Computed values

Compound & Symmetry & Functional & Result \\
\hline
orthorhombic CaPbMn$_{2}$F$_{8}$ & Cmmm, orthorhombic & r2SCAN+U & volume 15.5 Å³ per atom \\
hexagonal Sc$_{3}$IrAl$_{3}$Ge$_{2}$ & P$\bar{6}$2m, hexagonal & r2SCAN & states at Fermi level with spin-orbit coupling 0.28 per eV per atom \\
monoclinic LiTl$_{3}$S$_{2}$ & C2/m, monoclinic & r2SCAN+rVV10 & field gradient Vzz (Li) -0.034 ×10²¹ V/m²; field gradient's asymmetry (Li) 0.14; quadrupole coupling size (Li) 0.033 MHz; highest NQR line (Li) 0.017 MHz \\
triclinic Nd$_{5}$Co$_{2}$O$_{12}$ & P1, triclinic & r2SCAN+U & electron effective mass 43.00 electron masses \\
tetragonal ordered ZnGa$_{0.5}$Al$_{0.5}$ & P4/mmm, tetragonal & r2SCAN & mean Bader charge (Zn) -0.16 e; mean Bader charge (Ga) -0.45 e; mean Bader charge (Al) 0.76 e \\
rhombohedral Cd$_{2}$Pt$_{3}$O$_{8}$ & R$\bar{3}$m, rhombohedral & r2SCAN & mean Bader charge (Cd) 1.36 e; mean Bader charge (Pt) 1.60 e; mean Bader charge (O) -0.94 e \\
rhombohedral La$_{3}$YNi$_{8}$ & R3m, rhombohedral & r2SCAN & elastic constant (C11) 165 GPa; elastic constant (C12) 90.6 GPa; elastic constant (C13) 87.3 GPa; elastic constant (C33) 166 GPa; elastic constant (C44) 32.4 GPa; elastic constant (C14) -5.2 GPa \\
TiCuP2 & P4/nmm & r2SCAN & wavelength (dip in reflectance) 400 nm; reflectance (dip in reflectance) 46 % \\
monoclinic Ca$_{2}$InSi & P2$_{1}$/m, monoclinic & r2SCAN & colour CIELAB (L*) 73; colour CIELAB (a*) 2; colour CIELAB (b*) 1; colour CIELAB (C*) 2 \\
tetragonal ordered AgI$_{0.25}$Br$_{0.25}$Cl$_{0.5}$ & I$\bar{4}$, tetragonal & r2SCAN+rVV10 & energy above hull 71 meV/atom; cohesive energy 2.72 eV/atom; density 5.10 g/cm³; formation energy with spin-orbit coupling -0.434 eV/atom \\
Ca2NiGe3 & Fmmm & r2SCAN & nearest neighbours (Ni–Ge) 2.27 Å; nearest neighbours (Ca–Ge) 3.18 Å \\
Ti4Rh3Pd2 & C2/m & r2SCAN & field gradient Vzz (Pd) 7.96 ×10²¹ V/m²; field gradient's asymmetry (Pd) 0.49; quadrupole coupling size (Pd) 127 MHz; highest NQR line (Pd) 36.6 MHz \\
monoclinic C$_{7}$H$_{4}$AgNO$_{2}$S$_{2}$ & P2$_{1}$/c, monoclinic & HSE06 & calculated least direct gap 2.61 eV; calculated band gap with spin-orbit coupling 2.57 eV \\
rhombohedral K$_{2}$HgThI$_{6}$ & R3, rhombohedral & r2SCAN+rVV10 & field gradient Vzz (Th) -1.57 ×10²¹ V/m²; field gradient's asymmetry (Th) 0.00; quadrupole coupling size (Th) 118 MHz; highest NQR line (Th) 35.4 MHz \\
orthorhombic Sc$_{3}$PtGaAl$_{2}$Ge$_{2}$ & Amm2, orthorhombic & r2SCAN & bulk modulus 112 GPa \\
tetragonal LaAu$_{2}$ZnGe & I$\bar{4}$m2, tetragonal & r2SCAN & field gradient Vzz (La) 8.57 ×10²¹ V/m²; field gradient's asymmetry (La) 0.00; quadrupole coupling size (La) 42.7 MHz; highest NQR line (La) 9.14 MHz; field gradient Vzz (Zn) -2.00 ×10²¹ V/m²; field gradient's asymmetry (Zn) 0.00 \\
monoclinic Cs$_{2}$Pt$_{3}$O$_{8}$ & C2/m, monoclinic & r2SCAN & states at the Fermi level 0.099 per eV per atom \\
Mg5Ag2In2 & Cmce & r2SCAN & plasma frequency 5.66 eV; rms Fermi velocity 8.66 ×10⁵ m/s; resistivity times mean free path 14.3 ×10⁻¹⁶ Ω m²; lowest plasma frequency 5.24 eV; highest plasma frequency 6.15 eV; resistivity times mean free path along best axis 12.1 ×10⁻¹⁶ Ω m² \\
monoclinic La$_{2}$Ag$_{2}$Ga & C2/m, monoclinic & r2SCAN & unscreened plasma energy of free electrons 2.39 eV; least unscreened plasma energy over polarisations 2.00 eV; lowest plasmon 11.44 eV; plasmonic quality −ε1/ε2 at 633 nm 0.46; sunlight absorbed by an opaque piece 40 %; daylight through a 10 nm film 33 % \\
NaCuH3 & P-1 & r2SCAN & mean Bader charge (Na) 0.85 e; mean Bader charge (Cu) 0.14 e; mean Bader charge (H) -0.33 e \\
monoclinic lead(II) titanate & Cc, monoclinic & HSE06 & calculated band gap 3.61 eV \\
LaCu3Ti4O12 & Im-3 & HSE06 & calculated gap of one spin 2.94 eV \\
rhombohedral Ce3 K3 Te8 U1 & R-3m & r2SCAN+rVV10 & nearest neighbours (U–Te) 3.10 Å; nearest neighbours (Ce–Te) 3.20 Å; nearest neighbours (K–Te) 3.50 Å \\
triclinic Na$_{4}$WO$_{5}$ & P$\bar{1}$, triclinic & r2SCAN & energy above hull 0.0 meV/atom; cohesive energy 4.82 eV/atom; density 4.98 g/cm³; formation energy with spin-orbit coupling -2.170 eV/atom \\